DFT results

compound & case & method & remark & result \\
\hline
a-CaMgSi₂O₆ & one triplet O2 molecule, at one cell's bottleneck, centred 1.91 Å from the nearest atom of the undisturbed glass, closest contact O to Mg 2.16 Å & r2SCAN+rVV10 & not checked against measurements; a learned potential made the glass; bonds of the glass change; the search can miss sites where the gas takes an electron or reacts; what the saddle joins is unconfirmed; one of the path's saddles is unconfirmed, so the barrier may be too low; the top is approximate, as no saddle converged & barrier to permeation (highest point of the easiest path through the glass, relative to the free gas) 1.50 eV; barrier to diffusion (highest point of the easiest path through the glass, relative to the lowest site) 1.58 eV; zero-point correction to the barrier to permeation 0.05 eV \\
methylated silica glass (SiCOH) with equal numbers of methyl groups and Si atoms (simulation cell Si₂₂C₂₂O₃₃H₆₆) & one NO molecule & r2SCAN on r2SCAN+rVV10 geometries & not checked against measurements; the glass is a bond-switching model; the search can miss sites where the gas takes an electron or reacts; in some cells the gas only turns or shifts at the saddle, or the barrier is only a lower bound for its path, or a lower path may be missing, or what the saddle joins is unconfirmed, or the top is approximate, as no saddle converged, or one of the path's saddles is unconfirmed, so the barrier may be too low & barrier to permeation (highest point of the easiest path through the glass, relative to the free gas, median over 5 cells) 0.29 eV; barrier to diffusion (highest point of the easiest path through the glass, relative to the lowest site, median over 5 cells) 0.37 eV \\
a-Ga₂O₃ & one triplet O2 molecule, at one cell's bottleneck, centred 2 Å from the nearest atom of the undisturbed glass, closest contact O to Ga 2.14 Å & PBE0-D3(BJ) on r2SCAN+rVV10 geometries & not checked against measurements; a learned potential made the glass; bonds of the glass change; the search can miss sites where the gas takes an electron or reacts; the gas only turns or shifts at the saddle; a lower path may be missing & barrier to permeation (highest point of the easiest path through the glass, relative to the free gas) 4.18 eV; barrier to diffusion (highest point of the easiest path through the glass, relative to the lowest site) 3.29 eV \\
amorphous SiO2 with one OH group to six Si (modelled as Si36O75H6) & one NO molecule, at one cell's bottleneck, in a ring of 10 Si and 10 O atoms, centred 2.34 Å from the nearest atom of the undisturbed glass, closest contact N to O 2.51 Å & PBE0-D3(BJ) on r2SCAN+rVV10 geometries & not checked against measurements; the glass is a bond-switching model; the search can miss sites where the gas takes an electron or reacts & barrier to permeation (highest point of the easiest path through the glass, relative to the free gas) 0.32 eV; barrier to diffusion (highest point of the easiest path through the glass, relative to the lowest site) 0.61 eV \\